DFT results

Formula & System & Method & r(Bi-OH) [Å] & r$_{min}$(Bi–O$_{water}$) [Å] & Length of the longest bismuth–water bond [Å] \\
\hline
aqueous species Bi(OH)(H2O)5²⁺ & pentagonal pyramidal, singlet & B3LYP-D4/C-PCM with no outer waters & 2.106 & 2.491 & 2.534 \\